DFT results

DFT (PBEsol) predicts that BaAs₂Te₂Se₆(110) surface (space group P1̄, no. 2) (thickness t = 4.3 Å) has an IP of 4.7 eV.
DFT (r2SCAN) predicts that a neutral Pt vacancy in LaPt2Al3 (space group P6/mmm) (36-atom cell) has a density of electronic states g(E) within roughly 0.4 eV on either side of the Fermi level of 0.484 states/eV per atom.